DFT results

At the r²SCAN level, As1 Ge1 in P4/m (NM calculation) shows a volume of 33.0 Å³ per atom.